| Formula | Case | Functional | Remark | Result |
|---|---|---|---|---|
| non-crystalline Al<sub>2</sub>O<sub>3</sub> with 7.2 surface OH groups per square nanometer | reaction C8H17S* + H2 → OctSH + H* at a full inhibitor layer of 1-octanethiol (bound by OctSH + OH* → C8H17S* + H2O; 4.5 per nm²), simulation cell cross-section 1.11 nm² | r²SCAN+rVV10 | one patch of a glass that a learned potential made; the slab has a lower form | Bader charge on the reacting Al atom in the transition state 2.56 e; Bader charge on the reacting S atom in the transition state -0.48 e |
| pristine W(110) | reaction Al(iBu)3 → Al(iBu)2* + iBu* (Al(iBu)3 = triisobutylaluminium) at a full inhibitor layer of aniline (bound by aniline → C6H6N* + ½ H2; 2.7 per nm²), simulation cell cross-section 1.48 nm² | r²SCAN+rVV10 | an unconfirmed saddle | Bader charge on the reacting Al atom in the transition state 1.79 e; Bader charge on the reacting C atom in the transition state -0.41 e |